First-principles data

| compound | symmetry | case | theory | remark | result | measured |
|---|---|---|---|---|---|---|
| Ni2PdGe2(010) | Pm | film 9.2 angstroms in thickness | DFT (r2SCAN) | - | density of states within about 0.2 eV of the Fermi energy 0.532 states/eV per atom | - |
| GaCo3Sc4 | P4/mmm | - | DFT-PBEsol | - | density of states within about 0.4 eV of the Fermi energy 0.546 states/eV per atom; spin polarization around the Fermi energy 10.71 %; maximum site-projected spin moment 0.419 Bohr magnetons | - |
| TaSi2C3(11-20) | P3m1 | film 7.0 angstroms in thickness | DFT (r2SCAN) | - | WF 4.24 eV | - |
| Al5Co(10-10) | P-3m1 | film 7.3 angstroms in thickness | PBEsol+DMFT | - | largest long-lived d-shell local moment in the paramagnetic state 0.488 Bohr magnetons; largest equal-time local magnetic moment of any d shell 1.428 Bohr magnetons; mass enhancement factor 1.474 | - |
| W3S4Te2 | Cm | 2D slab, thickness of 2 layers | rev-vdW-DF2 | - | calculated band gap Eg 0.31 eV | - |
| ZnAcPO(100) | P4/nmm | film 18.3 angstroms in thickness | PBEsol+U | doubtful: it includes the strain energy of another functional's geometry | specific surface energy 0.92 J/m2 | - |
| ordered Hg0.25Zn0.75S | Pmn2_1 | boron substituting for zinc (site 1 of 2), 8.33% B doping | mTASK | - | calculated widest gap in the density of states around EF 2.321 eV; calculated energy gap between occupied and unoccupied states 0.000 eV | - |
| Pd4Cu3In2 | C2/m | (010) surface, 8.1 Å film | PET-MAD-S 1.6 (machine-learned potential) | - | specific surface energy 1.39 J/m2 | - |
| Al3AgNi2 | P4/mmm | - | DFT (r2SCAN) | - | average volume per atom 13.2 Å^3/atom | - |
| Pt2ZrSe4Te2 | P3m1 | scandium substituting for zirconium, substituted fraction x = 1/4 | DFT-PBEsol | - | density of states within about 0.4 eV of the Fermi energy 0.234 states/eV per atom | - |
| NiO2 | P6_3mc | 2D slab, thickness of 4 layers | r2SCAN+rVV10 | - | calculated Eg (direct) 1.624 eV | - |
| MnCa2N3 | P-1 | - | hybrid DFT (HSE06) | - | maximum site-projected spin moment 0.861 Bohr magnetons | - |
| SnCl2 | C2/m | 2D slab, thickness of 2 layers | rVV10 | - | conduction band minimum below the vacuum level 4.28 eV | - |
| ordered Cs1.5K0.5S | P-4m2 | barium substituting for cesium (site 2 of 3), substituted fraction x = 1/12 | DFT-PBEsol | doubtful | net magnetic moment of the simulation cell (spin only) 0.103 Bohr magnetons; maximum site-projected spin moment 0.004 Bohr magnetons | - |
| GeSi6C | R3m | (11-20) surface, 5.5 Å film | BLYP | doubtful | density of states within about 0.2 eV of the Fermi energy 0.283 states/eV per atom | - |
| Ni5Mn | - | (10-10) slab, ~7 Å thick ({11-20} of the parent hexagonal lattice) | vdW-DF-cx | - | density of states within about 0.2 eV of the Fermi energy 1.643 states/eV per atom; spin polarization around the Fermi energy -49.57 %; maximum site-projected spin moment 3.107 Bohr magnetons | - |
| BiCaO2I(100) | I4mm | film 9.9 angstroms in thickness | hybrid DFT (HSE06) | - | calculated Eg (direct) 1.354 eV | - |
| Al2Cu2S3Se | C2 | manganese substituting for copper, substituted fraction x = 1/8 | DFT (r2SCAN) | - | ΔE_sub 0.69 eV | - |
| Hg3STe2 | I-4m2 | - | DFT (r2SCAN) | - | formation energy from the elements -0.17 eV atom⁻¹ | - |
| AlZr2N(11-20) | R-3m | film 9.6 angstroms in thickness | hybrid DFT (HSE06) | - | WF 3.10 eV | - |
| B3 MgSe | - | tellurium substituting for magnesium, substituted fraction x = 1/27 | DFT (r2SCAN) | - | calculated widest gap in the density of states around EF 1.448 eV; calculated energy gap between occupied and unoccupied states 1.448 eV | undoped MgSe (zincblende, F-43m): band gap = 4.0 eV |
| Sr2PdAuIn4 | Amm2 | - | MACE-MPA-0 (machine-learned potential) | - | formation energy from the elements -0.58 eV atom⁻¹ | - |
| Si | C2/m | - | MVS | - | calculated widest gap in the density of states around EF 0.573 eV; calculated energy gap between occupied and unoccupied states 0.573 eV | Si (phase not stated): band gap = 1.12 eV (near room temperature) |
| Mo6VTa | P4/mmm | niobium substituting for tantalum, substituted fraction x = 1/4 | DFT (r2SCAN) | - | density of states within about 0.4 eV of the Fermi energy 0.501 states/eV per atom | - |